Calculated properties

Formula & Space group & experiment & Method & Result \\
\hline
Pm3CO2 & C2/c & - & r²SCAN & minimum over directions of the r2SCAN phonon-limited resistivity ρ at room temperature 21.42 micro-ohm cm \\
InTi2N & P63/mmc & superconducting temperature = 7.3 K (Cr2AlC type, polycrystal, resistivity) & isotropic Eliashberg theory in PBEsol & T_c (isotropic Migdal–Eliashberg) 0.5 K \\
GaZr4C2 & P63/mmc & - & r²SCAN & calculated density 6.34 g/cm^3; energy above the convex hull of competing phases 78 meV atom⁻¹; atomization energy per atom 6.61 eV/atom; DOS(E_F) 0.31 per eV per atom \\
Ti3GeO8 & Cmmm & - & r²SCAN+U+rVV10 & formation energy -2.9 eV/atom \\
ZrLu2N2 & Immm & - & r²SCAN & bulk modulus B_0 150 GPa \\
PuSr3N4 & Fmm2 & - & HSE & theoretical electronic band gap 1.2 eV \\
AgSeO4 & C2/c & - & r²SCAN & rigidity modulus 13 GPa; Young's modulus (Y) 32 GPa \\
stannite GaZn2CuSe4 & I-42m & - & HSE06, on the structure from r²SCAN+rVV10, of the electrons alone, at long wavelengths & HSE06 birefringence 0.009; refractive index n (HSE06) 2.611 \\
GaMg2AgTe4 & I-42m & - & perturbation theory (r²SCAN) & ε_∞ used in AMSET 6.8 \\
TiTe5 & Cmcm & - & r²SCAN & net transport spin polarization along the majority-spin direction 0.00 %; min. plasma freq. over all directions 0.36 eV; largest principal value of the plasma frequency tensor 2.91 eV; ρλ figure of merit 57.5 10⁻¹⁶ Ω m²; ρλ along the best axis 35.3 10⁻¹⁶ Ω m²; rms group velocity of electrons at the Fermi energy 5.67 10⁵ m/s \\
α-magnesium pyrovanadate & - & Mg2V2O7 (phase not stated): formation enthalpy = -2842.2 kJ/mol (298 K) & HSE & formation energy -2.6 eV/atom \\
tin dithiocyanate & P-1 & - & HSE & valence band complexity factor N_v*K* from HSE06 4.0; minimum effective mass of holes over all directions at the HSE06 level 0.40 m_0; HSE06-calculated hole mass m_h along the highest-mass direction 4.64 m_0; minimum vertical separation between the two highest valence bands near the VBM (HSE06) 0.02 eV; assured hole Fermi surface complexity factor (HSE06) 3.7; assured m*_DOS,h (HSE06) 2.23 m_0 \\